BaLa3 [#166], (11-20)-oriented surface, 11.2 Å film / DFT (PBEsol) / E_vac − E_F 2.6 eV
Ti2NiAl3 [P63/mmc] / MS1 (remark: doubtful: it includes the strain energy of another functional's geometry) / enthalpy of formation -0.5 eV per atom